Simulation summary

compound, functional, Hirshfeld charge on the Al in the first product [e], O-H distance (new bond in the second product) [Å], O-H Mayer bond order (new bond in the second product), Hirshfeld charge on the O in the second product [e]
gas-phase abstraction reaction Al(CH3CH(CH3)O)(CH3)2 + O → Al(CH3C(CH3)O)(CH3)2 + OH, ωB97X-D3(BJ), 0.62, 0.98, 0.99, -0.17